Task: estimate the r2SCAN+rVV10 result for Hf$_{0.5}$Zr$_{0.5}$O$_{2}$ in the tetragonal P42/nmc structure with Be replacing 3.12% of the cations, charge-balanced by vacancies on 1.56% of the O sites (clamped to the polar phase's (001) plane at 0% biaxial strain, in its own lowest orientation, one quasi-random Zr16Hf15BeO63 cell) (remark: the tetragonal cell is distorted, and is tetragonal only on average).
Answer: Z*(Be), mean 2.02 e, Z*(Hf), mean 5.22 e, Z*(Zr), mean 5.32 e and Z*(O), mean -2.63 e

Q: What does PBE0-D3(BJ)//ωB97X-D3(BJ) give for the gas-phase abstraction Cu(acac)2 + CH3 → Cu(CH3C(O)CHC(CH2)O)(acac) + CH4 (acac: acetylacetonate) (remark: the same calculation in ωB97M-V missed its lab check on transition metals' reaction enthalpies)?
A: The molar reaction enthalpy Δ$_{r}$H at T = 298 K is -46.0 kJ mol⁻¹.